monoclinic NbLa2KO6 [No. 12], (001) in-plane biaxial strain of +1% | DFT (r2SCAN) | volume: 16.0 Å³ per atom